First-principles data

1. Si: silicon with 1 B and 2 P added, and 2 Si removed, in charge state +1, structure 74b913: PBEsol energy from the start -0.11 eV
2. HfO2: polar orthorhombic HfO2 with 1 N, 1 Y and 1 H added, and 1 Hf and 1 O removed, in charge state −1, structure 8a64a1: DFT (r2SCAN) energy from the start -0.89 eV